Simulation summary

r²SCAN+rVV10 run on MgTeO4 (P2/c) finished: ρ = 5.48 g/cm3, energy above the convex hull of competing phases = -56 meV/atom, cohesive energy of the solid = 4.46 eV atom⁻¹
band alignment in G0W0 (on r²SCAN's bands) run on PbSiO4 (I4_1/amd), (100) facet finished: quasiparticle ionisation energy (IE) from G_0W_0 = 9.38 eV, electron affinity χ of the lowest-energy surface from G_0W_0 = 7.11 eV
BEEF-vdW run on Li2MgO2 (P-3m1) finished: net spin moment = 0.00 μB per atom
HSE (33% exact exchange) with PBEsol spin-orbit shift run on ZnTe:Li (40% CdTe, [Li] = 10^17.25 cm⁻³, growth temperature 620 °C, anion share 1) finished: EA − EV = 0.0467 eV
r2SCAN run on NpO3F (Immm) finished: ΔEf = -2.73 eV atom⁻¹
LDA run on Rh3PbB (Pm-3m), compare: mixture finished: LDA equilibrium volume = 13.85 Å^3/atom, E_form calculated within the LDA = -0.183 eV atom⁻¹
r²SCAN with spin-orbit coupling run on SbO(PO4) (C2/c) finished: spin splitting at the top of the valence band with the r2SCAN meta-GGA = 0.000 meV, valence-band-edge Rashba constant calculated with r²SCAN = 0.00 eV Å, r2SCAN spin splitting at the conduction band minimum = 0.000 meV, Rashba parameter at the conduction band minimum (r2SCAN) = 0.00 eV Å, ΔE_valley (VBM, r2SCAN) = 0.000 meV
r2SCAN run on CuAlHfSe4 (I-4) finished: ρ = 5.51 g/cm3, energy above the convex hull of competing phases = 176 meV/atom, cohesive energy of the solid = 4.34 eV atom⁻¹
VASP (PBEsol with hybrid band edges) run on InAs:Zn (47% GaAs, [Zn] = 10^17.9 cm⁻³, growth temperature 700 °C, anion share 0.3) finished: log10 of the p-type carrier density in 1/cm³ = 17.84, EA − EV = 0.0190 eV, log10(compensating charge concentration [cm^-3]) = 13.56, common logarithm of the solubility per cubic centimeter = 19.71, dopant supersaturation = -0.614 eV
r2SCAN run on RaBaCu4O4 (I-4m2) finished: mean atomic volume = 17.0 Å^3/atom
r2SCAN run on Si: the Si(001) surface with 2 N and 2 H added, structure 2206ae finished: E − E_initial = -0.46 eV
Our DFT code (r²SCAN) run on MgTe (dopant: Na, doping density: 10^16.5/cm³, growth: 325 °C at anion share 1) finished: log10 of the p-type carrier density in 1/cm³ = 15.75, common logarithm of the solubility per cubic centimeter = 16.09, dopant supersaturation = 0.0465 eV
PBE run on V7Pt (Pm-3), (210) facet finished: specific surface energy = 2.64 J/m2
r2SCAN run on MgO (P63/mmc) finished: net spin moment = 0.00 μB per atom
r2SCAN run on Pt2InSn2 (P6_3/mmc) finished: mean atomic volume = 21.5 Å^3/atom
DD-r²SCANH with spin-orbit coupling run on TlBiO2 (P2/c) finished: computed band gap = 2.04 eV
HSE06, with the vacuum from r²SCAN+rVV10 run on ThOS (thorium oxysulfide) (P4/nmm), (100) facet finished: IP (HSE06) = 5.04 eV, E_vac − EC (HSE06) = 3.03 eV
r²SCAN+rVV10 run on Rb2Ac2Bi2O (I4/mmm) finished: computed band gap = 0.00 eV
r2SCAN run on NpCdPb2 (P4/mmm) finished: net spin moment = 0.00 μB per atom
diode avalanche simulation with ionisation coefficients from HSE06-matched PBE bands and PBE phonons run on 3 × 10¹⁶ cm⁻³ doped, 0.5 µm thick InP layer finished: reverse breakdown voltage = 26.4 V
r2SCAN run on KZnP (P6_3/mmc), gap: HSE06, wavelength: 589, thickness: 500 finished: computed Kane parameter Ep for the transition across the lowest direct bandgap = 4.77 eV
HSE06 run on Ba2InO3Cl (P4/nmm) finished: computed band gap = 3.40 eV
r²SCAN+rVV10 run on Ca4O3(OH)2 (P-3m1) finished: ρ = 3.02 g/cm3, energy above the convex hull of competing phases = 11 meV/atom, cohesive energy of the solid = 5.24 eV atom⁻¹
r2SCAN run on BaTa2O3(AsO4)2 (R-3c), species: O2 finished: O2 release energy = 3.37 eV per molecule, mass of O2 liberated in step 1 per unit mass of starting material = 3.9 %
r²SCAN+rVV10 run on B2 ZrRu (Pm-3m) finished: net spin moment = 0.00 μB per atom
r²SCAN+rVV10 run on RaSeS (C2/m) finished: computed direct gap Eg^dir = 1.86 eV
r2SCAN run on Mg2CuIn (P4/mmm) finished: net spin moment = 0.00 μB per atom
r2SCAN run on Mo3Ge4Si2 (Pnma) finished: ρ = 7.73 g/cm3, energy above the convex hull of competing phases = 4 meV/atom, cohesive energy of the solid = 4.89 eV atom⁻¹, D(EF) = 0.10 per eV per atom
r2SCAN run on LaNiAl2 (Cmcm), (010) facet (remark: on (010), nearest to Al and La) finished: dissociation barrier of adsorbed NH3 (r2SCAN) = 0.67 eV, NH3 dissociation TS energy (r2SCAN) = -0.18 eV, dissociative chemisorption energy of NH3 with fragments on neighbouring sites at the r²SCAN level = -2.09 eV
HSE06 run on WZ aluminum arsenide finished: computed direct gap Eg^dir = 2.56 eV; vs observed: AlAs (F-43m): smallest direct gap = 3.0 eV (approximate)
r2SCAN run on CeNiSn (Pnma) finished: ρ = 8.13 g/cm3, cohesive energy of the solid = 4.59 eV atom⁻¹, D(EF) = 1.072 per eV per atom
VASP (PBEsol) run on GaAs (dopant: Be, doping density: 10^18.33/cm³, growth: 500 °C at anion share 0.8) (remark: in holes, at the solubility limit) finished: log10 of the doping limit per cubic centimeter = 20.43